Compound & Symmetry & System & Method & Result \\
\hline
C2 Hf1 N2 Nb2 Ta1 & C2/m & - & DFT (PBEsol) & density of electronic states g(E) within roughly 0.4 eV on either side of the Fermi level 0.337 states/eV per atom \\
Hf1 Se6 Ti2 & P3̄1c & - & rev-vdW-DF2 & density of electronic states g(E) within roughly 0.4 eV on either side of the Fermi level 0.353 states/eV per atom; ΔE relative to the P3̄1m ordered structure (67% unlike pairs) -0.309 meV atom⁻¹ \\
As2 Ba2 Mn1 O2 Zn2 & I4/mmm & ferromagnetically ordered & DFT (r2SCAN) & density of electronic states g(E) within roughly 0.4 eV on either side of the Fermi level 0.071 states/eV per atom; electron spin polarization in an energy window around EF 11.99 %; largest on-site spin moment 4.339 μB \\
Al2 Co1 Cu2 Nb1 & Pmma & - & DFT (PBEsol) & density of electronic states g(E) within roughly 0.4 eV on either side of the Fermi level 0.569 states/eV per atom \\
Nb3SnS5Se3 & P3m1 & - & TASK & density of electronic states g(E) within roughly 0.4 eV on either side of the Fermi level 0.466 states/eV per atom \\
PtPd2Cu9 & P4/mmm & - & DFT (r2SCAN) & density of electronic states g(E) within roughly 0.4 eV on either side of the Fermi level 0.390 states/eV per atom \\
Fe3 In4 & C2/m & - & DFT (r2SCAN) & density of electronic states g(E) within roughly 0.4 eV on either side of the Fermi level 0.572 states/eV per atom; largest on-site spin moment 2.558 μB \\
Pd2 Pt13 & P1̄ & - & DFT (PBEsol) & density of electronic states g(E) within roughly 0.4 eV on either side of the Fermi level 1.526 states/eV per atom \\
Al5 Co1 Nb1 Ru5 & I4̄m2 & at 12 gigapascals & HSE12s & density of electronic states g(E) within roughly 0.4 eV on either side of the Fermi level 0.304 states/eV per atom \\
Au1 Pd1 Ti8 Zn2 & I4/mmm & - & DFT-LDA & density of electronic states g(E) within roughly 0.4 eV on either side of the Fermi level 0.800 states/eV per atom \\
C6 Cr1 Si4 Zr1 & Pmm2 & uniaxially strained by -3% along [001], zero transverse strain & SCAN & density of electronic states g(E) within roughly 0.4 eV on either side of the Fermi level 0.138 states/eV per atom; electron spin polarization in an energy window around EF 54.41 %; largest on-site spin moment 2.042 μB \\
Pd2 Sc7 Te2 & Imm2 & - & hybrid DFT (HSE06) & density of electronic states g(E) within roughly 0.4 eV on either side of the Fermi level 0.627 states/eV per atom \\